Compound	System	Functional	Remark	Dissociation energy at 0 K [eV]
the gas-phase dissociation AsMe2(OiPr) → AsMe(OiPr) + CH3	-	B2GP-PLYP-D3(BJ)//ωB97X-D3(BJ)	not checked against measurements	2.60
gas-phase dissociation As(SMe)3 → As(SMe)2 + SMe	-	CCSD(T)//ωB97X-D3(BJ)	not checked against measurements	2.46
Mn(OH)–acac bond cleavage in gaseous Mn(OH)(acac), releasing acac	acac: acetylacetonato	ωB97M-V//ωB97X-D3(BJ)	not checked against measurements	4.49
gas-phase dissociation ScCl3(PMe3) → ScCl3 + PMe3	-	PBE0-D3(BJ)//ωB97X-D3(BJ)	not checked against measurements	1.66
gas-phase dissociation Mn(iPr-amd)2 → Mn(iPr-amd) + iPr-amd	iPr-amd: N,N'-diisopropylacetamidinato	B2GP-PLYP-D3(BJ)//ωB97X-D3(BJ)	not checked against measurements	4.26
the gas-phase dissociation TaO(OH)(OtBu)2 → TaO(OtBu)2 + OH	-	PBE0-D3(BJ)//ωB97X-D3(BJ)	not checked against measurements	5.38
gas-phase dissociation La(NEtMe)2(OH) → La(NEtMe)(OH) + NEtMe	-	r2SCAN-D4//ωB97X-D3(BJ)	not checked against measurements	3.11
gas-phase dissociation InCl2(NEtMe) → InCl(NEtMe) + Cl	-	CCSD(T)//ωB97X-D3(BJ)	not checked against measurements	3.75
dissociation of ZrCl₃(NiPr₂) into ZrCl₂(NiPr₂) and Cl in the gas phase	-	ωB97M-V//ωB97X-D3(BJ)	not checked against measurements	5.10
the gas-phase dissociation VPhCl3 → VCl3 + Ph	-	B2GP-PLYP-D3(BJ)//ωB97X-D3(BJ)	not checked against measurements	2.57
the gas-phase dissociation BMe3(PMe3) → BMe3 + PMe3	-	B2GP-PLYP-D3(BJ)//ωB97X-D3(BJ)	not checked against measurements	0.72
gas-phase dissociation YCl2(NMe2) → YCl(NMe2) + Cl	-	B2GP-PLYP-D3(BJ)//ωB97X-D3(BJ)	not checked against measurements	5.39